With r²SCAN+rVV10, we obtain for trigonal Ti6Sn2O (#164) (partner: Al(111)) a work of adhesion to Al(111) by r2SCAN+rVV10 of 2.95 J/m².
With r²SCAN+rVV10, we obtain for AuCu3-type YIn3 (Pm-3m) (partner: Al(111)) a work of adhesion to Al(111) by r2SCAN+rVV10 of 1.59 J/m², a wetting ratio with Al(111) by r2SCAN+rVV10 of 0.72 and an energy of the interface with Al(111) by r2SCAN+rVV10 of 0.43 J/m².